{"compound": "Pt4Cu", "space_group": "I4/m", "system": "(110) surface, 4.3 Å film", "method": "DFT (LDA)", "remark": "doubtful: it includes the strain energy of another functional's geometry", "surface energy σ [J m-2]": 2.98}
{"compound": "Mo6 Nb3 W1(010) slab", "space_group": "P2₁/m", "system": "8.9 Å thick film", "method": "PET-OMAD-S (machine-learned potential)", "surface energy σ [J m-2]": 2.88}
{"compound": "Au1 Hf1 In1(110) slab", "space_group": "I4/mmm", "system": "7.2 Å thick film", "method": "HSE12", "remark": "doubtful: it includes the strain energy of another functional's geometry", "surface energy σ [J m-2]": 1.26}
{"compound": "Ag2 Au1(100) slab", "space_group": "Immm", "system": "7.1 Å thick film", "method": "MS0", "remark": "doubtful: it includes the strain energy of another functional's geometry", "surface energy σ [J m-2]": 1.10}